We ran DFT (r2SCAN) on interstitial Pd in NiSi2 (Fm-3m) (remark: not checked against measurements; it pushes an atom of Ni off its site) and found that its heat of solution of Pd from bulk palladium is 1.78 eV.